Simulation summary

compound & space group & system & experiment & functional & remark & calculated band gap [eV] \\
\hline
Na3AsS4 & I-43m & - & - & GGA-PBEsol & - & 1.4 \\
Cr$_{5}$Fe & Cmmm & - & - & PBEsol+DMFT & - & 0.0 \\
C$_{4}$H$_{20}$B$_{4}$Cl$_{2}$N$_{2}$O$_{6}$ & P$\bar{1}$ & - & - & DD-RSH-CAM & - & 8.3 \\
Rb$_{2}$K$_{2}$CdBi$_{2}$ & R$\bar{3}$m & - & - & B3PW91 & - & 1.3 \\
NiWSe$_{4}$ & P2/c & ε_[100] = -1.5%, uniaxial & - & DFT-LDA & - & 0.0 \\
BeZn3Se4 & P-43m & -1.5% uniaxial strain along [001] & - & DD-r²SCANH & - & 3.4 \\
Sb$_{2}$Ga$_{2}$SSe$_{5}$ & Cm & ε_[001] = +1.5%, uniaxial & - & DFT-LDA & - & 0.3 \\
Rb2PuO2Cl4 & C2/m & +2.4% biaxial strain in the (001) plane & - & r²SCANh & - & 2.5 \\
Sn$_{2}$HfS$_{6}$ & - & ultrathin sheet & - & HSE & - & 1.9 \\
Nb$_{2}$Pt$_{3}$S$_{4}$Se$_{6}$ & P3m1 & - & - & rev-vdW-DF2 & - & 0.0 \\
Hf$_{3}$Ru$_{4}$N$_{7}$ & C2/m & - & - & rVV10 & - & 0.0 \\
AlNi & C2/m & -3% isotropic strain within the (001) plane & unstrained AlNi (CsCl structure, Pm-3m): band gap = 0 eV (metallic, no gap) & DFT-LDA & - & 0.0 \\
Ta7Co6 & R-3m & -0.5% biaxial strain in the (0001) plane & - & r²SCAN & - & 0.0 \\
BeZnTe2 & Pm & - & - & TPSSh & - & 2.6 \\
LiNbO3-type ZnGeO$_{3}$ & - & - & - & DFT-LDA & - & 1.8 \\
Mg$_{6}$FeCoC$_{8}$ & P$\bar{1}$ & - & - & BEEF-vdW & - & 0.0 \\
TaSn$_{3}$S$_{3}$Se$_{5}$ & Pm & - & - & DFT-LDA & - & 0.0 \\
Ta$_{6}$CrMo$_{5}$ & Immm & -1.5% isotropic strain within the (010) plane & - & GGA-PBEsol & - & 0.0 \\
SbNO$_{2}$F$_{6}$ & Cmmm & at a pressure of 8 GPa & - & rMS-RPBEl & - & 4.3 \\
Sn6Se5Te & P-3m1 & on the lattice of Pb6Se5Te & - & HSE03 & - & 0.0 \\
Ca$_{3}$Ag$_{2}$Al & P4/mmm & - & - & HSE & - & 0.0 \\
CaMgPH & R$\bar{3}$m & - & - & GGA-PBEsol & - & 1.1 \\
MgCdS$_{2}$ & P3m1 & - & - & GGA-PBEsol & - & 1.9 \\
La4GeAsSe2 & P2/m & - & - & vdW-DF-C09 & - & 0.0 \\
Sn$_{3}$Sc$_{6}$Te$_{11}$Se & Cm & - & - & HSEsol & - & 0.8 \\
Fe$_{5}$Co$_{2}$Pt & R3m & +1.5% isotropic strain within the (0001) plane & - & HSE & - & 0.0 \\
K$_{4}$HF$_{3}$ & Pm$\bar{3}$m & - & - & HSE & - & 5.4 \\
NaCuIn2Se4 & Aem2 & - & - & vdW-DF-C09 & - & 0.0 \\
K2NiF4-type Ba$_{2}$ZrO$_{4}$ & - & ε_[001] = +3%, uniaxial & - & HSEsol & - & 4.7 \\
CuCdF5 & C2/m & - & - & HSE & doubtful: the run may have ended in a false, metastable or unconverged electronic or spin state & 0.0 \\
AlAsSSe$_{3}$ & P1 & ε_[010] = +1.6%, uniaxial & - & GW (G₀W₀@r²SCAN) & - & 2.5 \\
MnNi$_{7}$ & Fm$\bar{3}$m & at a pressure of 8 GPa & - & PBEsol+DMFT & - & 0.0 \\